First-principles data

amorphous InGaZnO4 quenched at 3 K/ps, Ga atom (bonded to 4 O; 3.87 Å from the defect) (the lower in coupling of 2 such) at an O vacancy holding one H (charge +1; as H on metal; the missing O was bonded to 2 In and 1 Zn; nearest metals Zn at 1.8 Å, In at 2.1 Å, In at 2.1 Å, Ga at 3.3 Å and Zn at 3.5 Å) / LAK on r²SCAN geometries (remark: such values missed their lab check; a learned potential made the glass) / NQCC C_Q for Ga-71: -27.3 MHz